Calculated properties

rev-vdW-DF2 predicts that solid Re(C7H11)(CO)3 (C7H11 has SMILES C=C(C)[CH-]C(=C)C) (molecular crystal, space group P21/m, 2 formula units per primitive cell, hypothetical packing copied from the Mn analogue) has a mean Re-C bond length of 2.179 Å, a shortest intermolecular O-H contact of 2.35 Å, a shortest intermolecular C-C contact of 3.47 Å and a shortest intermolecular C-H contact of 2.99 Å.